Simulation summary

| compound | symmetry | system | functional | calculated band gap [eV] |
|---|---|---|---|---|
| monoclinic Sr3MoO6 (strontium molybdenum oxide) | P21/c | +2% biaxial strain in the (100) plane | HSE06 | 3.63 |